We ran PBE+U on Ba<sub>2</sub>YNi<sub>3</sub>O<sub>7</sub> in Pmmm and found that its lattice parameter a is 3.865 angstrom, its b lattice parameter is 3.986 angstrom and its lattice constant c is 11.49 angstrom.